DFT results

- freestanding (101)-oriented Hf0.5Zr0.5O2 thin film 8 cation layers thick, cut from the ferroelectric orthorhombic Pca2_1 phase, 3 OH⁻ attached to the positive polar surface and 3 H⁺ to the negative one per 74 Å², 1×2 in-plane supercell, polar c axis, Hf planes alternating with Zr planes: r2SCAN+rVV10 (remark: not checked against measurements; includes the effect of the field from its faces' net charge; the bare film is only metastable) H2O adsorption energy per pair of charges placed on the faces, relative to the clean slab (negative if exothermic) -2.699 eV
- A-type La2O3, complex formed by an O vacancy and La-site Y, charge -1, spin 1/2, on the O site with 6 La at a mean 2.73 Å, about C1 symmetry, nucleus: La with 7 O at 2.35 to 2.83 Å, 3.84 Å from the atom with the most spin: r2SCAN on HSE06 geometries (remark: this charge is never the stable one; the defect's images may have set the spin's place) site spin magnetisation (Voronoi-cell integration) 0.069 electrons
- TaBr4–Br bond-breaking step TaBr5* → TaBr4* + Br* on Si-terminated TaSi2(10-12) with 6.5 CH3 nm⁻² preadsorbed, 1.53 nm² surface supercell: RPBE//rev-vdW-DF2 (remark: the saddle has no imaginary mode on a rigid slab; the surface itself rearranges; the layer rearranges into a higher form than its reference, and a lower one may exist; getting through the layer probably has a higher barrier; it binds differently on the clean surface) difference in gas-referenced transition-state energy between the covered and clean surfaces (covered − clean) 2.94 eV
- the reaction MoBr4* + Si* → MoBr3* + SiBr* on Mo(110) precovered with 10.7 Si per nm², 1.12 nm² cell: RPBE//rev-vdW-DF2 (remark: the clean surface was searched harder than the layer; the clean surface's value is doubtful) difference in gas-referenced transition-state energy between the covered and clean surfaces (covered − clean) 2.47 eV
- aqueous cleavage of the Si-As bond of SiF3-AsH2 (a cluster model of arsenic-doped silicon) by F⁻, associative pathway, 3 additional explicit waters, etchant concentration 1 mol/L: ωB97M-V/SMD//B3LYP-D4 (remark: this method missed its lab check) contribution of the gas-phase electronic energy to Δ‡G at T = 25 °C 82.6 kJ mol⁻¹, solvation part of ΔG_act (continuum model, T = 25 °C) -36.4 kJ mol⁻¹, ΔZPVE term in ΔG‡ (25 °C) -2.3 kJ mol⁻¹, thermal enthalpy part of the Gibbs energy barrier at 25 °C -3.9 kJ mol⁻¹, entropy correction (-TΔS) to the Gibbs activation energy at 25 °C 7.8 kJ mol⁻¹
- orthorhombic TiSi2 in Cmcm, Y diffusing by the vacancy mechanism, on the Ti site, paired with a V_Ti, axes a < c < b: optB86b-vdW on r2SCAN geometries (remark: not checked against measurements; an upper bound; activation energies built on it missed their lab check) Em in the (010) plane 5.44 eV, upper bound on the barrier to 3D long-range migration, Em 6.43 eV, peak energy of the highest impurity–vacancy exchange step, measured from the most strongly bound impurity–vacancy pair 4.92 eV
- trigonal Nb2N in P-31m, chlorine trapped by the nitrogen vacancy, lowest-energy N site, Cl coordinated to 6 Nb: r2SCAN+rVV10 on rescaled r2SCAN geometries (remark: not checked against measurements; the lowest interstitial has a host atom off its site, which may take a high barrier to reach; in the undisturbed crystal it would dissolve less, bind to vacancies more strongly and perhaps move faster) binding energy of interstitial chlorine to the vacancy excluding ZPE (positive for attraction) 2.30 eV, vacancy trap binding energy for the chlorine interstitial (attraction positive, r2SCAN ZPVE included) 2.30 eV
- WSi2 in I4/mmm, Ir migration by the vacancy mechanism, on W's site, paired with a vacancy of W: r²SCAN (remark: not checked against measurements; may not be converged with the cell's size) impurity–vacancy binding energy (positive if attractive) 0.26 eV